With r2SCAN, we obtain for Si on P's site at the In core of the 90° Shockley partial in InP (F-43m) (Burgers vector 1/6⟨112⟩, line along ⟨110⟩, glide plane (111), core structure: glide set, with the double-period reconstruction, one defect per 16.7 Å of line) (remark: not checked against measurements) a bulk defect level (0/-1) above E<sub>v</sub> of 0.08 eV.